* BaLaFeNbO₆ in I4̄: MACE-MPA-0 (machine-learned potential) (remark: without LO-TO splitting) highest zone-center phonon 711 cm-1
* Sc4CuO7 in C2/m: DFT (PBEsol) (remark: without LO-TO splitting) highest zone-center phonon 751 cm-1
* Ca₂Fe₂Ga₂C in C2/m: PET-OMat-S (machine-learned potential) (remark: without LO-TO splitting) highest zone-center phonon 788 cm-1
* TaWB in P4/mbm: MACE-MPA-0 (machine-learned potential) (remark: without LO-TO splitting) highest zone-center phonon 516 cm-1
* MgInAlTe₄ in I4̄: DFT-LDA (remark: without LO-TO splitting) highest zone-center phonon 332 cm-1
* Hg₄Sn₄PNAs₆ in P1: SevenNet-0+D3(BJ) (machine-learned potential) (remark: without LO-TO splitting) highest zone-center phonon 436 cm-1
* Au₂Sn₃ in P6₃/mmc: PET-OMat-S (machine-learned potential) (remark: without LO-TO splitting) highest zone-center phonon 126 cm-1
* Nb3Co2Al3 in P-62m: PET-OMat-S (machine-learned potential) (remark: without LO-TO splitting) highest zone-center phonon 311 cm-1
* La₃PdNi₂ in P4/mmm: MACE-MPA-0 (machine-learned potential) (remark: without LO-TO splitting) highest zone-center phonon 92 cm-1
* Mg₆TeSe₅ in C2/m: DFT (PBEsol) (remark: without LO-TO splitting) highest zone-center phonon 326 cm-1
* NaAlS₂ in P3̄m1: hybrid DFT (HSE06) (remark: without LO-TO splitting) highest zone-center phonon 457 cm-1
* Rb2KHoF6 in I4/m: SevenNet-l3i5 (machine-learned potential) (remark: without LO-TO splitting) highest zone-center phonon 459 cm-1
* CeRu₂BP in Cmcm: DFT (PBEsol) (remark: without LO-TO splitting) highest zone-center phonon 828 cm-1
* AgAuIn₂S₄ in P222₁: PET-OMat-S+D3(BJ) (machine-learned potential) (remark: without LO-TO splitting) highest zone-center phonon 324 cm-1
* Pd₃Ni₅ in Cmmm: EAM (force field) (remark: without LO-TO splitting) highest zone-center phonon 266 cm-1
* Sn₂TeSe₆ in P3̄1m: MACE-MPA-0+D3(BJ) (machine-learned potential) (remark: without LO-TO splitting) highest zone-center phonon 221 cm-1